DFT results

GaHf4AsN2 in P-6m2 by MS-PBEl → density of states within about 0.4 eV of the Fermi level 0.295 states/eV per atom
Pd3Pt4Ru in I4/mmm, neutral Pd(Ru) center, 32-atom supercell by hybrid DFT (HSE06) → density of states within about 0.4 eV of the Fermi level 1.060 states/eV per atom
In2ScS4 in Imma, neutral Sc(i) center, 28-atom supercell by optB88-vdW → density of states within about 0.4 eV of the Fermi level 0.247 states/eV per atom
Pt5ScSi in P4/mmm, neutral Pt(i) center, 28-atom supercell by TM → density of states within about 0.4 eV of the Fermi level 0.415 states/eV per atom
Pd12NbTaSc2 in I4/mmm by DFT (PBEsol) → density of states within about 0.4 eV of the Fermi level 0.474 states/eV per atom, energy of mixing from ScNbPd6 and ScTaPd6 in the P4/mmm structure -0.528 meV/atom
TaZr3Hf3N8 in R-3m, neutral V(N) center (5-fold site), 30-atom supercell by r²SCAN+SOC → density of states within about 0.4 eV of the Fermi level 0.276 states/eV per atom
AlZnPd4Zr2 in P-3m1, neutral V(Zn) center, 72-atom supercell by DFT-LDA → density of states within about 0.4 eV of the Fermi level 0.578 states/eV per atom
Sn2Cu2As3Sb in C2 by hybrid DFT (HSE06) → density of states within about 0.4 eV of the Fermi level 0.351 states/eV per atom
ordered Ag7Sn0.5Ge0.5 in Amm2, neutral V(Ag) center (site 3 of 7), 32-atom supercell by DFT (PBEsol) → density of states within about 0.4 eV of the Fermi level 0.291 states/eV per atom
Bi4PdRh in P4/mmm by DFT (r2SCAN) → density of states within about 0.4 eV of the Fermi level 0.449 states/eV per atom
Al5InP4Sb2 in P3m1, Sn(Al) center (site 1 of 5), sublattice concentration 1/15 by hybrid DFT (HSE06) → density of states within about 0.4 eV of the Fermi level 0.082 states/eV per atom
Mg4Ca8Sr in I4/mmm, Ba(Ca) center (12-fold site), 12.5% Ba-doped by hybrid DFT (HSE06) → density of states within about 0.4 eV of the Fermi level 0.816 states/eV per atom
Zn3Co2Hf3 in P31m, Ni(Co) center, sublattice concentration 1/6 by DFT (r2SCAN) → density of states within about 0.4 eV of the Fermi level 0.641 states/eV per atom
Ni7PdGeSi7 in Pm, neutral V(Si) center (site 3 of 7), 32-atom supercell by vdW-DF2 → density of states within about 0.4 eV of the Fermi level 0.313 states/eV per atom
ZrScP2 in R-3m by optB88-vdW → density of states within about 0.4 eV of the Fermi level 0.362 states/eV per atom
RhIrY2 in P4/mmm, neutral Ir(Rh) center, 32-atom supercell by hybrid DFT (HSE06) → density of states within about 0.4 eV of the Fermi level 0.331 states/eV per atom
ZrCuGaGe in P4/nmm, neutral Cu-on-Zr antisite, 32-atom cell by DFT (PBEsol) → density of states within about 0.4 eV of the Fermi level 0.465 states/eV per atom
ZnAuGe in F-43m, Mg(Zn) center, sublattice concentration 1/8 by hybrid DFT (HSE06) → density of states within about 0.4 eV of the Fermi level 0.247 states/eV per atom
In4CuMn3 in I4/mmm by BEEF-vdW (remark: not the ground state) → density of states within about 0.4 eV of the Fermi level 0.617 states/eV per atom, spin polarisation near the Fermi level -38.20 %, largest spin moment on one atom 3.369 μB
ordered Ba0.25Ca0.75Al2 in Cm, Sn(Al) center (site 2 of 4), sublattice concentration 1/24 by DFT (r2SCAN) → density of states within about 0.4 eV of the Fermi level 0.466 states/eV per atom
GaSc2YN in P4/mmm, neutral O(i) center, 30-atom supercell by r²SCAN+D3(BJ)-ATM → density of states within about 0.4 eV of the Fermi level 0.404 states/eV per atom
InMgPd6 in Cmmm by HSE03 → density of states within about 0.4 eV of the Fermi level 0.416 states/eV per atom
GaRuV in I4mm by HSE12 → density of states within about 0.4 eV of the Fermi level 0.297 states/eV per atom
HfZr2ZnO in Cmc21 by hybrid DFT (HSE06) → density of states within about 0.4 eV of the Fermi level 0.442 states/eV per atom, energy of mixing from Zr3ZnO and Hf3ZnO in the Cmcm structure -2.502 meV/atom
Si4C3Ge in Pmn2_1, neutral V(Si) center (next to 3 C and 1 Ge), 32-atom supercell by hybrid DFT (HSE06) → density of states within about 0.4 eV of the Fermi level 0.087 states/eV per atom
Ge2Si5C in Cm by BEEF-vdW → density of states within about 0.4 eV of the Fermi level 0.067 states/eV per atom
ZrHf4STe9 in Cm by DFT-LDA → density of states within about 0.4 eV of the Fermi level 0.275 states/eV per atom
RhLaBa2O6 in Fm-3m, N(O) center, sublattice concentration 1/18 by DFT (r2SCAN) → density of states within about 0.4 eV of the Fermi level 0.282 states/eV per atom, spin polarisation near the Fermi level -75.13 %, net spin moment of the cell 6.999 μB, largest spin moment on one atom 1.092 μB
GaY3N in Pm-3m, neutral V(Ga) center, 40-atom supercell by revTPSS → density of states within about 0.4 eV of the Fermi level 0.582 states/eV per atom
Al2Nb2Ti in P4/mbm, Mn(Ti) center, sublattice concentration 1/6 by HISS → density of states within about 0.4 eV of the Fermi level 0.420 states/eV per atom, spin polarisation near the Fermi level 8.51 %, largest spin moment on one atom 4.445 μB
Al4Fe3 in C2/m, neutral V(Fe) center (next to 8 Al and 4 Fe), 42-atom supercell by DFT (PBEsol) → density of states within about 0.4 eV of the Fermi level 0.611 states/eV per atom, spin polarisation near the Fermi level -30.71 %, net spin moment of the cell 26.6 μB, largest spin moment on one atom 1.846 μB
AlTa3C2 in P6_3/mmc, Hg(Al) center, 25% Hg-doped by DFT (r2SCAN) → density of states within about 0.4 eV of the Fermi level 0.284 states/eV per atom